DFT results

According to PBE0-1/3, a neutral missing B atom in orthorhombic AlB2InN4 [Pmm2] (32-atom supercell) (remark: doubtful: the moment doesn't fit the electron count, so bands are partly filled on this k-mesh) has a theoretical widest gap near the Fermi level of 1.947 eV, a theoretical gap between filled and empty levels of 0.000 eV, a net spin moment of the cell of 2.25 μB and a largest spin moment on one atom of 0.562 μB.

According to r²SCAN, Pd at the Ge position in hexagonal Ge3Y5 [P63/mcm] (1-in-12 replacement) has a lattice constant a of 8.485 Å, a lattice constant c of 6.448 Å, a mean distance from the doped site to its 11 nearest neighbours of 3.216 Å and a change in volume per atom of 0.136 %.

At the WC level, hexagonal BaKSb (11-20) [P63/mmc] (11.9 Å slab) shows an electron affinity of 2.35 eV.

According to LDA, Nb at the Cd position in cubic CdTe (Nb doping level: 6.25%) (remark: doubtful: the moment doesn't fit the electron count, so bands are partly filled on this k-mesh) has a net spin moment of the cell of 2.749 μB and a largest spin moment on one atom of 1.524 μB.

According to vdW-DF2, rhombohedral CFe3Mg [R-3m] has a density of states within about 0.4 eV of the Fermi level of 0.929 states/eV per atom, a spin polarisation near the Fermi level of -39.33 % and a largest spin moment on one atom of 1.355 μB.

According to r2SCAN+rVV10, Ni substituting for Pd (site 1 of 3) in Pd3CuSe6 [R3] (1 in 12) has a substitution energy of 0.03 eV.

At the LDA level, a neutral Tl-on-La antisite in LaHg2Tl [Fm-3m] (32-atom cell, from the pure elements) (remark: doubtful: it includes the strain energy of another functional's geometry) shows a formation energy of 1.83 eV.

At the MACE-MPA-0 (machine-learned potential) level, rhombohedral BaGa4Pt2Rh [R-3m] shows a formation energy of -0.66 eV/atom.

According to r2SCAN+D3(BJ), a neutral missing W atom (site 2 of 2) in orthorhombic ReS8VW2 [Pmm2] (24-atom cell, μ_i = μ_i(pure element)) has a formation energy of 6.65 eV.

According to HSE, the (11-20) surface of MgZn3Se3Te [R3m] (4.1 Å film) has a surface energy of 0.26 J/m2.

At the r²SCAN level, orthorhombic CrRu2 (010) [Pnma] (4.0 Å slab) (remark: doubtful) shows a density of states within about 0.2 eV of the Fermi level of 1.157 states/eV per atom, a spin polarisation near the Fermi level of -0.94 % and a largest spin moment on one atom of 3.306 μB.

According to mBEEF, Sn substituting for In (site 2 of 2) in In2GaAl3P6 [Pm] (1 in 4) (remark: doubtful: it includes the strain energy of another functional's geometry) has a substitution energy of 1.57 eV.

According to SevenNet-l3i5 (machine-learned potential), SrNi2Zn3 [Cmcm] has a formation energy of -0.28 eV/atom.

At the r²SCAN level, Bi at the Si position in gamma-Nb5Si3 (1-in-12 replacement) (remark: doubtful: the average over energy may be far from the value at the Fermi level itself, and can even change the other way) shows a density of states within about 0.4 eV of the Fermi level of 0.555 states/eV per atom.

At the LDA level, tetragonal CoNi4Rh4 [I4/mmm] shows a density of states within about 0.2 eV of the Fermi level of 1.495 states/eV per atom, a spin polarisation near the Fermi level of -6.76 % and a largest spin moment on one atom of 1.648 μB.

According to GGA-PBEsol, a film with its surfaces parallel to the (111) planes of NNi6Zn2 (roughly 12 angstroms thick, using the ordered phase's crystallographic axes, outermost nickel atoms replaced by copper) has a density of states within about 0.2 eV of the Fermi level of 0.575 states/eV per atom.